Calculated properties

| Formula | Space group | System | Functional | Result | observed |
|---|---|---|---|---|---|
| In2CdMnCl6 | #146 | - | GGA-PBEsol | hole effective mass (harmonic mean over directions) 1.455 m0; maximum atom-resolved spin moment 4.386 μ_B | - |
| GaSe | - | 2D sheet, ε_biax = -1% in plane | r²SCAN | valence band maximum below the vacuum level 6.1 eV | - |
| AlCl2 | #52 | lattice fixed to that of GaCl2 | GGA-PBEsol | computed lowest direct band-gap energy E_dir 3.272 eV | - |
| ZnAl2S4 | Fd-3m | +0.8% uniaxial strain along [110] | GGA-PBE | density 3.189 g/cm^3; nearest-neighbor distance averaged over all atoms 2.376 Å; shortest Al–neighbor distance in the first coordination shell 2.424 Å; maximum first-shell bond length around aluminum 2.437 Å; average transverse strain -0.211 % | unstrained ZnAl2S4 (spinel, Fd-3m): density 3.3 g/cm³ (experimental density) |